When AsCuGeZr (No. 129) (r2SCAN-optimized geometry) is calculated with HSE06 + Boltzmann transport with a constant relaxation time (remark: the same calculation in r2SCAN missed its lab check on Hall coefficients for a constant mean free path; a component's sign depends on the scattering that is assumed; so anisotropic that a polycrystal's value can lie far from the mean), the ordinary weak-field Hall coefficient at 295 K (negative if electron-like) (field along a) is -10.4 ×10⁻¹⁰ m³/C, the ordinary weak-field Hall coefficient at 295 K (negative if electron-like) (field along c) is 4.03 ×10⁻¹⁰ m³/C and the ordinary weak-field Hall coefficient at 295 K (negative if electron-like) (averaged over directions) is -5.61 ×10⁻¹⁰ m³/C.
We ran PBEsol + Boltzmann transport with a constant mean free path on beta-AlNi (r2SCAN-optimized geometry) (remark: the same calculation in r2SCAN missed its lab check) and found that its ordinary weak-field Hall coefficient at 295 K (negative if electron-like) is 0.580 ×10⁻¹⁰ m³/C.
We ran r2SCAN + Boltzmann transport with a constant relaxation time on B2 CdY (No. 221) (r2SCAN-optimized geometry) (remark: this method missed its lab check on Hall coefficients for a constant mean free path) and found that its ordinary weak-field Hall coefficient at 295 K (negative if electron-like) is 1.73 ×10⁻¹⁰ m³/C.
We ran r2SCAN + spin-orbit coupling + Boltzmann transport with a constant relaxation time on Be17Ta2 (No. 166) (r2SCAN-optimized geometry) (remark: the same calculation in r2SCAN missed its lab check on Hall coefficients for a constant mean free path) and found that its ordinary weak-field Hall coefficient at 295 K (negative if electron-like) (field along a) is 4.65 ×10⁻¹⁰ m³/C, its ordinary weak-field Hall coefficient at 295 K (negative if electron-like) (field along c) is 0.770 ×10⁻¹⁰ m³/C and its ordinary weak-field Hall coefficient at 295 K (negative if electron-like) (averaged over directions) is 3.35 ×10⁻¹⁰ m³/C.
We ran LAK + Boltzmann transport with a constant relaxation time on 1T-CS2Ta2 (r2SCAN-optimized geometry) (remark: the same calculation in r2SCAN missed its lab check on Hall coefficients for a constant mean free path; without dispersion, so weakly bound layers or chains may lie too far apart; the mean Hall coefficient's sign depends on the scattering that is assumed; so anisotropic that a polycrystal's value can lie far from the mean; numerically unsure, as it hardly conducts in one direction) and found that its ordinary weak-field Hall coefficient at 295 K (negative if electron-like) (field along a) is 3.65 ×10⁻¹⁰ m³/C, its ordinary weak-field Hall coefficient at 295 K (negative if electron-like) (field along c) is -0.889 ×10⁻¹⁰ m³/C and its ordinary weak-field Hall coefficient at 295 K (negative if electron-like) (averaged over directions) is 2.13 ×10⁻¹⁰ m³/C.
When D024 Pt3Zr (No. 194) (r2SCAN-optimized geometry) is calculated with PBEsol + Boltzmann transport with a constant relaxation time (remark: the same calculation in r2SCAN missed its lab check on Hall coefficients for a constant mean free path; a component's sign depends on the scattering that is assumed; so anisotropic that a polycrystal's value can lie far from the mean), the ordinary weak-field Hall coefficient at 295 K (negative if electron-like) (field along a) is 28.9 ×10⁻¹⁰ m³/C, the ordinary weak-field Hall coefficient at 295 K (negative if electron-like) (field along c) is 78.8 ×10⁻¹⁰ m³/C and the ordinary weak-field Hall coefficient at 295 K (negative if electron-like) (averaged over directions) is 45.6 ×10⁻¹⁰ m³/C.
When CSZr2 MAX phase (No. 194) (r2SCAN-optimized geometry) is calculated with PBEsol + Boltzmann transport with a constant relaxation time (remark: the same calculation in r2SCAN missed its lab check on Hall coefficients for a constant mean free path; so anisotropic that a polycrystal's value can lie far from the mean), the ordinary weak-field Hall coefficient at 295 K (negative if electron-like) (field along a) is -23.8 ×10⁻¹⁰ m³/C, the ordinary weak-field Hall coefficient at 295 K (negative if electron-like) (field along c) is -10.9 ×10⁻¹⁰ m³/C and the ordinary weak-field Hall coefficient at 295 K (negative if electron-like) (averaged over directions) is -19.5 ×10⁻¹⁰ m³/C.
We ran r2SCAN + Boltzmann transport with electron-phonon scattering on hcp Tl (remark: this method missed its lab check on Hall coefficients for a constant mean free path; the phonons aren't converged) and found that its ordinary weak-field Hall coefficient at 295 K (negative if electron-like) (field along a) is -1.26 ×10⁻¹⁰ m³/C, its ordinary weak-field Hall coefficient at 295 K (negative if electron-like) (field along c) is -0.486 ×10⁻¹⁰ m³/C, its ordinary weak-field Hall coefficient at 295 K (negative if electron-like) (averaged over directions) is -1.00 ×10⁻¹⁰ m³/C and its phonon-limited Hall mobility at 295 K (from the means over directions) is 5.1 cm²/(V s).
We ran r2SCAN + Boltzmann transport with a constant relaxation time on InNi2Ti2 (No. 136) (r2SCAN-optimized geometry) (remark: this method missed its lab check on Hall coefficients for a constant mean free path; so anisotropic that a polycrystal's value can lie far from the mean) and found that its ordinary weak-field Hall coefficient at 295 K (negative if electron-like) (field along a) is 3.80 ×10⁻¹⁰ m³/C, its ordinary weak-field Hall coefficient at 295 K (negative if electron-like) (field along c) is 7.36 ×10⁻¹⁰ m³/C and its ordinary weak-field Hall coefficient at 295 K (negative if electron-like) (averaged over directions) is 4.99 ×10⁻¹⁰ m³/C.
When ZrIr3B4 (P63/m) (r2SCAN structure) is calculated with HSE06 + Boltzmann transport with a constant mean free path (remark: the same calculation in r2SCAN missed its lab check; so anisotropic that a polycrystal's value can lie far from the mean), the ordinary weak-field Hall coefficient at 295 K (negative if electron-like) (field along a) is -3.77 ×10⁻¹⁰ m³/C, the ordinary weak-field Hall coefficient at 295 K (negative if electron-like) (field along c) is 6.60 ×10⁻¹⁰ m³/C and the ordinary weak-field Hall coefficient at 295 K (negative if electron-like) (averaged over directions) is -0.312 ×10⁻¹⁰ m³/C.
We ran HSE06 + Boltzmann transport with a constant mean free path on Heusler AlCu2Zr (r2SCAN-optimized geometry) (remark: the same calculation in r2SCAN missed its lab check) and found that its ordinary weak-field Hall coefficient at 295 K (negative if electron-like) is -1.83 ×10⁻¹⁰ m³/C.
When Cd2Hg (No. 139) (r2SCAN-optimized geometry) is calculated with LAK + Boltzmann transport with a constant mean free path (remark: the same calculation in r2SCAN missed its lab check; the mean Hall coefficient's sign depends on the scattering that is assumed), the ordinary weak-field Hall coefficient at 295 K (negative if electron-like) (field along a) is 0.884 ×10⁻¹⁰ m³/C, the ordinary weak-field Hall coefficient at 295 K (negative if electron-like) (field along c) is -0.297 ×10⁻¹⁰ m³/C and the ordinary weak-field Hall coefficient at 295 K (negative if electron-like) (averaged over directions) is 0.490 ×10⁻¹⁰ m³/C.
When B4Cl5La4 (No. 12) (relaxed using the r2SCAN functional, b the shortest axis and a the longest) is calculated with PBEsol + Boltzmann transport with a constant relaxation time (remark: the same calculation in r2SCAN missed its lab check on Hall coefficients for a constant mean free path; may not be converged; so anisotropic that a polycrystal's value can lie far from the mean; numerically unsure, as it hardly conducts in one direction), the ordinary weak-field Hall coefficient at 295 K (negative if electron-like) (averaged over directions) is 69.7 ×10⁻¹⁰ m³/C.
When B2CoMo2 (No. 71) (relaxed using the r2SCAN functional, a the shortest axis and c the longest) is calculated with r2SCAN + spin-orbit coupling + Boltzmann transport with a constant mean free path (remark: the same calculation in r2SCAN missed its lab check), the ordinary weak-field Hall coefficient at 295 K (negative if electron-like) (field along a) is 0.748 ×10⁻¹⁰ m³/C, the ordinary weak-field Hall coefficient at 295 K (negative if electron-like) (field along b) is -0.407 ×10⁻¹⁰ m³/C, the ordinary weak-field Hall coefficient at 295 K (negative if electron-like) (field along c) is 1.88 ×10⁻¹⁰ m³/C and the ordinary weak-field Hall coefficient at 295 K (negative if electron-like) (averaged over directions) is 0.741 ×10⁻¹⁰ m³/C.
We ran PBEsol + Boltzmann transport with a constant relaxation time on AlCuPt2 (No. 123) (r2SCAN-optimized geometry) (remark: the same calculation in r2SCAN missed its lab check on Hall coefficients for a constant mean free path) and found that its ordinary weak-field Hall coefficient at 295 K (negative if electron-like) (field along a) is 3.40 ×10⁻¹⁰ m³/C, its ordinary weak-field Hall coefficient at 295 K (negative if electron-like) (field along c) is 10.1 ×10⁻¹⁰ m³/C and its ordinary weak-field Hall coefficient at 295 K (negative if electron-like) (averaged over directions) is 5.63 ×10⁻¹⁰ m³/C.
We ran r2SCAN + spin-orbit coupling + Boltzmann transport with a constant relaxation time on Ca2Li2O10Ta3 (No. 139) (r2SCAN-optimized geometry) (remark: the same calculation in r2SCAN missed its lab check on Hall coefficients for a constant mean free path; so anisotropic that a polycrystal's value can lie far from the mean; numerically unsure, as it hardly conducts in one direction) and found that its ordinary weak-field Hall coefficient at 295 K (negative if electron-like) (field along a) is -5.01 ×10⁻¹⁰ m³/C, its ordinary weak-field Hall coefficient at 295 K (negative if electron-like) (field along c) is -14.1 ×10⁻¹⁰ m³/C and its ordinary weak-field Hall coefficient at 295 K (negative if electron-like) (averaged over directions) is -8.06 ×10⁻¹⁰ m³/C.